Calculations on Hf on Al's site next to Si on Al's site in α-Al2O3 (R-3c) (charge -1, spin 1/2, about C3 symmetry, nucleus: Al with 6 O at 1.85 to 1.98 Å, 4.69 Å from the atom with the most spin, mean of 3 alike) with DD-PBE0 on HSE06 geometries (remark: this charge is never the stable one) yield a quadrupole coupling eQVzz/h of ²⁷Al of 2.34 MHz and a net spin on the atom (in its Voronoi cell) of 0.002 electrons.